Calculated properties

AFQMC on cohesion (with the RPA's size correction) gives monoclinic magnesium phosphide Mg$_{5}$P$_{8}$ (C2/m, #12) an auxiliary-field QMC cohesive energy E$_{coh}$ of 3.30 eV/atom and a ratio of the correlation contribution to the total cohesive energy of 53 %. r²SCAN gives a (001) slab of orthorhombic strontium palladium silicide SrPd$_{4}$Si (Pnma, #62) a surface formation energy of 1.10 J m⁻². PBEsol+DMFT at 600 K gives Mn3WO6 (R-3) a share of the density of states projected onto magnetic ions at the poorer gap edge in dynamical mean-field theory (0 if there is no gap or a wide band sets it) of 1 %. r²SCAN+rVV10 predicts that tetragonal In$_{2}$GeSe (I-42d, #122) has a B$_{0}$ of 51 GPa. r²SCAN+rVV10 gives monoclinic yttrium scandium nitride Y$_{5}$ScN$_{6}$ (C2/m, #12) a total magnetic moment per atom of 0.00 μB per atom. r²SCAN+DMFT at 600 K with a fixed double counting gives monoclinic nickel vanadium oxide Ni$_{2}$V$_{8}$O$_{15}$ (C2/c, #15) (double counting: fixed, kelvin: 600) a share of the density of states projected onto magnetic ions at the poorer gap edge in dynamical mean-field theory (0 if there is no gap or a wide band sets it) of 0.00 %. r²SCAN predicts that cubic titanium gallium antimonide Ti$_{6}$GaSb (Pm-3, #200) has an elastic shear modulus of 57 GPa and a Young's modulus E of 148 GPa. r²SCAN+rVV10 gives tetragonal magnesium mercury zinc telluride MgHgZn$_{2}$Te$_{4}$ (I-42m, #121) an E$_{form}$ of -0.55 eV/atom.